Simulation summary

[r²SCAN molecular dynamics] adsorbate-free buckled-dimer Si(100)-p(2×2) surface, one impact of a neutral 25 eV Ar atom, incident at 55° from the normal, on a line that passes 0.80 Å from Si at the top and 1.31 Å from Si 1.4 Å below the top, slab at 0 K, at the moment of the greatest force on the projectile (remark: one trajectory, not a mean): force felt by the impacting particle = 23.2 eV/Å, instantaneous distance of the projectile from the nearest silicon atom = 1.63 Å, projectile depth below the topmost host atom (negative if above) = -1.19 Å, E_kin,proj = 14.47 eV
[r²SCAN molecular dynamics] initially bare W(110), after adding 14.2 F per nm², one impact of a neutral 25 eV Ar atom, incident along the normal, aimed at a point 0.1 Å from the highest W atom, on a line that passes 1.27 Å from F 1.6 Å above the top and 1.48 Å from F 1.6 Å above the top, slab at 0 K, at the moment of the greatest force on the projectile (remark: one trajectory, not a mean): force felt by the impacting particle = 24.9 eV/Å, instantaneous distance of the projectile from the nearest tungsten atom = 1.83 Å, projectile depth below the topmost host atom (negative if above) = -1.76 Å, E_kin,proj = 0.47 eV
[r²SCAN molecular dynamics] monolayer of MoS2, one impact of a neutral 25 eV N atom, incident along the normal, on a line that passes 1.44 Å from S at the top and 1.89 Å from S at the top, slab at 0 K, at the moment of the greatest force on the projectile (remark: one trajectory, not a mean): force felt by the impacting particle = 14.8 eV/Å, instantaneous distance of the projectile from the nearest molybdenum atom = 1.59 Å, projectile depth below the topmost host atom (negative if above) = 1.16 Å, E_kin,proj = 20.37 eV
[r²SCAN molecular dynamics] unterminated amorphous InGaZnO₄, one impact of a neutral 25 eV Ar atom, incident along the normal, on a line that passes 1.57 Å from Ga 1.9 Å below the top and 1.76 Å from O 2.2 Å below the top, slab at 0 K, at the moment of the greatest force on the projectile (remark: one trajectory, not a mean; a learned potential made the glass): force felt by the impacting particle = 17.2 eV/Å, instantaneous distance of the projectile from the nearest gallium atom = 1.82 Å, projectile depth below the topmost host atom (negative if above) = 1.38 Å, E_kin,proj = 18.94 eV